DFT results

Fe5Al2 in R-3m, rhombohedral; PBEsol+DMFT; maximum PM-phase persistent d-shell moment 2.199 Bohr magnetons; largest instantaneous d-electron local moment 2.533 Bohr magnetons
Ta2WVTe8 in P3m1; PBEsol+DMFT; maximum PM-phase persistent d-shell moment 0.849 Bohr magnetons; largest instantaneous d-electron local moment 2.043 Bohr magnetons; effective mass enhancement 1.348
Co4Pt3Mn2 in C2/m, -3.6% biaxial strain in the (001) plane; PBEsol+DMFT; maximum PM-phase persistent d-shell moment 2.973 Bohr magnetons; largest instantaneous d-electron local moment 3.301 Bohr magnetons
Hf2WV2Se10 in P-3m1, trigonal; PBEsol+DMFT; maximum PM-phase persistent d-shell moment 1.090 Bohr magnetons; largest instantaneous d-electron local moment 2.053 Bohr magnetons; effective mass enhancement 1.942
CrCuPd6 in P4/mmm, tetragonal; PBEsol+DMFT (remark: not the ground state); maximum PM-phase persistent d-shell moment 4.176 Bohr magnetons; largest instantaneous d-electron local moment 4.287 Bohr magnetons
Hf2Ir2Co2InPb in P-4m2, tetragonal, in the Hf2Ir2Co2InGa lattice; PBEsol+DMFT; maximum PM-phase persistent d-shell moment 0.520 Bohr magnetons; largest instantaneous d-electron local moment 1.449 Bohr magnetons; effective mass enhancement 1.577
MnWS2Se2 in P-3m1, trigonal; PBEsol+DMFT; maximum PM-phase persistent d-shell moment 2.872 Bohr magnetons; largest instantaneous d-electron local moment 3.157 Bohr magnetons
Sc2TaCo in Imm2, orthorhombic; PBEsol+DMFT; maximum PM-phase persistent d-shell moment 0.253 Bohr magnetons; largest instantaneous d-electron local moment 1.459 Bohr magnetons; effective mass enhancement 1.157
Nb6CoPt in Pm-3, cubic; PBEsol+DMFT; maximum PM-phase persistent d-shell moment 0.384 Bohr magnetons; largest instantaneous d-electron local moment 1.737 Bohr magnetons; effective mass enhancement 1.253
niobium disulfide (NbS2) in P6_3/mmc, hexagonal, P63/mmc before relaxation; PBEsol+DMFT; maximum PM-phase persistent d-shell moment 0.256 Bohr magnetons; largest instantaneous d-electron local moment 1.695 Bohr magnetons; effective mass enhancement 1.144
Ti6PtAl2 in P-62m, hexagonal; PBEsol+DMFT; maximum PM-phase persistent d-shell moment 0.221 Bohr magnetons; largest instantaneous d-electron local moment 1.676 Bohr magnetons; effective mass enhancement 1.227
Co3PdTe8 in C2/m, monoclinic; PBEsol+DMFT; maximum PM-phase persistent d-shell moment 0.078 Bohr magnetons; largest instantaneous d-electron local moment 1.321 Bohr magnetons; effective mass enhancement 1.106
vanadium monoselenide (VSe) in P6_3/mmc, hexagonal, +2.4% (10-10) biaxial strain, out-of-plane dimension fixed; PBEsol+DMFT (remark: not the ground state); maximum PM-phase persistent d-shell moment 2.981 Bohr magnetons; largest instantaneous d-electron local moment 3.119 Bohr magnetons
Co2NiAg3 in P3m1, -1% biaxial strain in the (0001) plane; PBEsol+DMFT; maximum PM-phase persistent d-shell moment 1.528 Bohr magnetons; largest instantaneous d-electron local moment 1.837 Bohr magnetons; effective mass enhancement 4.030
MoNi7 in Fm-3m, cubic, biaxially strained by -3% in the (001) plane; PBEsol+DMFT; maximum PM-phase persistent d-shell moment 0.401 Bohr magnetons; largest instantaneous d-electron local moment 1.788 Bohr magnetons; effective mass enhancement 1.782
Co10FeCu in Cm, monoclinic; PBEsol+DMFT; maximum PM-phase persistent d-shell moment 1.627 Bohr magnetons; largest instantaneous d-electron local moment 2.299 Bohr magnetons; effective mass enhancement 2.156
Cr6AgSe8 in R-3, rhombohedral, in the Mo6AgSe8 lattice; PBEsol+DMFT; maximum PM-phase persistent d-shell moment 0.420 Bohr magnetons; largest instantaneous d-electron local moment 2.003 Bohr magnetons; effective mass enhancement 1.454
Ti2FeIr2PdTl2 in P-4m2, tetragonal, in the Ti2FeIr2PdAl2 lattice; PBEsol+DMFT; maximum PM-phase persistent d-shell moment 0.683 Bohr magnetons; largest instantaneous d-electron local moment 1.796 Bohr magnetons; effective mass enhancement 1.498
Mn3Sn in P63/mmc, +1.2% shear strain between [0001] and [1-100]; PBEsol+DMFT; maximum PM-phase persistent d-shell moment 2.038 Bohr magnetons; largest instantaneous d-electron local moment 2.694 Bohr magnetons
MnNi7 in I4/mmm; PBEsol+DMFT; maximum PM-phase persistent d-shell moment 3.394 Bohr magnetons; largest instantaneous d-electron local moment 3.587 Bohr magnetons
KNi2S2 in I4/mmm; PBEsol+DMFT; maximum PM-phase persistent d-shell moment 0.266 Bohr magnetons; largest instantaneous d-electron local moment 1.070 Bohr magnetons; effective mass enhancement 1.676
RuCo7 in Pmmm, orthorhombic; PBEsol+DMFT; maximum PM-phase persistent d-shell moment 0.859 Bohr magnetons; largest instantaneous d-electron local moment 1.648 Bohr magnetons; effective mass enhancement 2.221
Fe4NiGa2 in R-3m, rhombohedral, biaxially strained by -0.75% in the (0001) plane; PBEsol+DMFT; maximum PM-phase persistent d-shell moment 1.960 Bohr magnetons; largest instantaneous d-electron local moment 2.412 Bohr magnetons
Hf2Nb2WC5 in R3m, rhombohedral, biaxially strained by -0.8% in the (0001) plane; PBEsol+DMFT; maximum PM-phase persistent d-shell moment 0.050 Bohr magnetons; largest instantaneous d-electron local moment 1.653 Bohr magnetons; effective mass enhancement 1.028